Computed values

crystal; symmetry; system; functional; remark; ⁶⁹Ga principal hyperfine coupling constant (smallest in magnitude) [MHz]; ⁶⁹Ga A-tensor eigenvalue of intermediate magnitude [MHz]; largest-magnitude principal value of the ⁶⁹Ga hyperfine tensor [MHz]
wurtzite GaN; P63mc; O on N's site next to a vacancy of Ga, charge -1, spin 1/2, about C1 symmetry, nucleus: Ga with 4 N at 1.92 to 1.96 Å, 1.92 Å from the atom with the most spin; HSE06; the isotropic part lacks core polarization; -99.3; -102; -102
InGaZnO4; P2/m; Hg on Ga's site, Ga and Zn ordered in rows, charge 0, spin 1/2, about Cs symmetry, nucleus: Ga with 5 O at 1.90 to 2.02 Å, 1.93 Å from the atom with the most spin; HSE06; the isotropic part lacks core polarization; -42.4; -42.9; -43.9
β-gallium sesquioxide; -; N in an interstitial position, charge 0, spin 1/2, about C1 symmetry, nucleus: Ga with 1 N at 1.94 Å and 5 O at 1.95 to 2.15 Å, 1.94 Å from the atom with the most spin; HSE06; the isotropic part lacks core polarization; -106; -111; -114
cubic gallium monoarsenide; -; Ga vacancy, charge 0, spin 3/2, about C3v symmetry, nucleus: Ga with 4 As at 2.45 to 2.47 Å, 4.63 Å from the atom with the most spin, mean of 6 alike; HSE06; the isotropic part lacks core polarization; -5.05; -12.5; -13.5
zinc-blende GaP; F-43m; vacancy of P, charge +2, spin 1/2, about C3v symmetry, nucleus: Ga with 3 P at 2.31 Å, with the most spin, mean of 3 alike; HSE06; "this charge is never the stable one; the isotropic part lacks core polarization"; 39.2; 39.3; 128